[the study of doping limits (r2SCAN, against HSE06's band edges)] MgAl2O4 spinel [Fd-3m]: EC − EF at the n-type doping limit = 1.14 eV, p-type doping limit above the VBM = 2.44 eV, minimum of the electron and hole doping limits = 1.14 eV
[DFT-r2SCAN] B3 O9 Sc1 Sr3 [R-3]: G = 48 GPa, Young's modulus E = 123 GPa
[DFT-HSE06] Gd5Y3O12 [I212121]: calculated band-gap energy = 5.30 eV
[DFT-HSE06] LuInO3 [P63cm]: HSE06 Fermi surface complexity factor for electrons = 1, HSE06 conduction-band effective mass in the light-mass direction = 0.37 m_e, effective mass m* of electrons along the axis of largest mass from the HSE06 hybrid functional = 0.38 m_e, smallest HSE06 direct gap between the first and second conduction bands near the band edge = 1.05 eV, assured electron complexity factor (HSE06) = 1, assured electron density-of-states effective mass (HSE06) = 0.36 m_e